Computed values

aqueous-phase [Ni(C2H4N4)(H2O)5]2+, octahedral, triplet, ligand bound by 1 ring N, protonated at ring N; ligand, in any protonation state: 3-amino-1,2,4-triazole | ωB97M-V/SMD//B3LYP-D4 with no outer waters | Ni partial atomic charge (IAO) 1.39 e | intrinsic atomic orbital charge on the 3-amino-1,2,4-triazole ligand 0.12 e | IAO charge per coordinated H2O (avg.) 0.10 e | maximum hydrogen IAO charge 0.436 e | integrated spin density on Ni 1.77
aqueous-phase [Ni(C7H6N2)(H2O)5]2+, octahedral, triplet, ligand bound by 1 ring N, protonated at ring N; ligand, in any protonation state: benzimidazole | ωB97M-V/SMD//B3LYP-D4 with no outer waters | Ni partial atomic charge (IAO) 1.39 e | intrinsic atomic orbital charge on the benzimidazole ligand 0.15 e | IAO charge per coordinated H2O (avg.) 0.09 e | maximum hydrogen IAO charge 0.434 e | integrated spin density on Ni 1.77
[Ni(SO4)2(H2O)4]2- in aqueous media, octahedral, triplet, ligand bound by 2 sulfuryl O; ligand, in any protonation state: sulfate | ωB97M-V/SMD//B3LYP-D4 with no outer waters | Ni partial atomic charge (IAO) 1.38 e | average net charge per SO4 ligand from IAO population analysis -1.70 e | IAO charge per coordinated H2O (avg.) 0.00 e | maximum hydrogen IAO charge 0.421 e | integrated spin density on Ni 1.77
aqueous-phase [Ni(C2H7NO)2(H2O)2]2+, octahedral, triplet, ligand bound by 2 alcohol OH and 2 amine N, protonated at coordinated alcohol O ×2; ligand, in any protonation state: ethanolamine | ωB97M-V/SMD//B3LYP-D4 with no outer waters | Ni partial atomic charge (IAO) 1.34 e | mean intrinsic atomic orbital charge per ethanolamine ligand 0.24 e | IAO charge per coordinated H2O (avg.) 0.09 e | maximum hydrogen IAO charge 0.433 e | integrated spin density on Ni 1.74
[Ni(OH)3(H2O)3](aq), six-coordinate octahedral, total spin 1/2 | ωB97M-V/SMD//B3LYP-D4 with no outer waters | Ni partial atomic charge (IAO) 1.55 e | IAO charge per coordinated H2O (avg.) 0.10 e | average IAO charge per hydroxide ligand -0.61 e | maximum hydrogen IAO charge 0.437 e | integrated spin density on Ni 1.02
aqueous-phase [Ni(C6H15NO3)(H2O)2]2+, octahedral, triplet, ligand bound by 3 alcohol OH and 1 amine N, protonated at coordinated alcohol O ×3; ligand, in any protonation state: triethanolamine | ωB97M-V/SMD//B3LYP-D4 with no outer waters | Ni partial atomic charge (IAO) 1.36 e | intrinsic atomic orbital charge on the triethanolamine ligand 0.45 e | IAO charge per coordinated H2O (avg.) 0.10 e | maximum hydrogen IAO charge 0.437 e | integrated spin density on Ni 1.75
aqueous-phase [Ni(C6H5N3)(H2O)5]2+, octahedral, triplet, ligand bound by 1 ring N, protonated at ring N; ligand, in any protonation state: benzotriazole | ωB97M-V/SMD//B3LYP-D4 with no outer waters | Ni partial atomic charge (IAO) 1.39 e | intrinsic atomic orbital charge on the benzotriazole ligand 0.14 e | IAO charge per coordinated H2O (avg.) 0.09 e | maximum hydrogen IAO charge 0.435 e | integrated spin density on Ni 1.77
aqueous-phase [Ni(C2H8N2)2(H2O)2]2+, octahedral, triplet, ligand bound by 4 amine N; ligand, in any protonation state: ethylenediamine | ωB97M-V/SMD//B3LYP-D4 with no outer waters | Ni partial atomic charge (IAO) 1.31 e | mean intrinsic atomic orbital charge per ethylenediamine ligand 0.27 e | IAO charge per coordinated H2O (avg.) 0.08 e | maximum hydrogen IAO charge 0.429 e | integrated spin density on Ni 1.71
aqueous [Ni(C2H3N3)(H2O)5]²⁺, octahedral, triplet, ligand bound by 1 ring N, protonated at ring N; ligand, in any protonation state: 1,2,4-triazole | ωB97M-V/SMD//B3LYP-D4 with no outer waters | Ni partial atomic charge (IAO) 1.39 e | intrinsic atomic orbital charge on the 1,2,4-triazole ligand 0.19 e | IAO charge per coordinated H2O (avg.) 0.08 e | maximum hydrogen IAO charge 0.435 e | integrated spin density on Ni 1.77
aqueous-phase [Ni(NH3)6]2+, octahedral, S = 1 | ωB97M-V/SMD//B3LYP-D4 with no outer waters | Ni partial atomic charge (IAO) 1.31 e | mean charge on an ammine (NH3) ligand from intrinsic atomic orbital analysis 0.12 e | maximum hydrogen IAO charge 0.324 e | integrated spin density on Ni 1.71
Ni(NH3)3(OH)(H2O)2⁺ (aq), octahedral, S = 1 | ωB97M-V/SMD//B3LYP-D4 with no outer waters | Ni partial atomic charge (IAO) 1.33 e | mean charge on an ammine (NH3) ligand from intrinsic atomic orbital analysis 0.13 e | sum of IAO atomic charges over the OH ligand -0.72 e | IAO charge per coordinated H2O (avg.) 0.00 e | maximum hydrogen IAO charge 0.417 e | integrated spin density on Ni 1.73
[Ni(CO3)(H2O)4](aq), distorted octahedral, triplet, ligand bound by 2 O; ligand, in any protonation state: carbonate | ωB97M-V/SMD//B3LYP-D4 with no outer waters | Ni partial atomic charge (IAO) 1.37 e | intrinsic atomic orbital (IAO) charge of the CO3 ligand -1.72 e | IAO charge per coordinated H2O (avg.) 0.09 e | maximum hydrogen IAO charge 0.434 e | integrated spin density on Ni 1.75
[Ni(C2H2O2S)(H2O)4](aq), octahedral, triplet, ligand bound by 1 carboxyl O and 1 thiol S; ligand, in any protonation state: thioglycolate | ωB97M-V/SMD//B3LYP-D4 with no outer waters | Ni partial atomic charge (IAO) 1.30 e | intrinsic atomic orbital charge on the thioglycolate ligand -1.59 e | IAO charge per coordinated H2O (avg.) 0.07 e | maximum hydrogen IAO charge 0.430 e | integrated spin density on Ni 1.73
aqueous [Ni(C2H8N2)(H2O)4]²⁺, octahedral, triplet, ligand bound by 2 amine N; ligand, in any protonation state: ethylenediamine | ωB97M-V/SMD//B3LYP-D4 with no outer waters | Ni partial atomic charge (IAO) 1.35 e | intrinsic atomic orbital charge on the ethylenediamine ligand 0.29 e | IAO charge per coordinated H2O (avg.) 0.09 e | maximum hydrogen IAO charge 0.432 e | integrated spin density on Ni 1.74
aqueous [Ni(NO3)3(H2O)3]⁻, octahedral, triplet, ligand bound by 3 O; ligand, in any protonation state: nitrate | ωB97M-V/SMD//B3LYP-D4 with no outer waters | Ni partial atomic charge (IAO) 1.39 e | average net charge per NO3 ligand from IAO population analysis -0.84 e | IAO charge per coordinated H2O (avg.) 0.04 e | maximum hydrogen IAO charge 0.429 e | integrated spin density on Ni 1.77
aqueous-phase [Ni(NH3)3(H2O)3]2+, octahedral, S = 1 | ωB97M-V/SMD//B3LYP-D4 with no outer waters | Ni partial atomic charge (IAO) 1.35 e | mean charge on an ammine (NH3) ligand from intrinsic atomic orbital analysis 0.14 e | IAO charge per coordinated H2O (avg.) 0.08 e | maximum hydrogen IAO charge 0.429 e | integrated spin density on Ni 1.74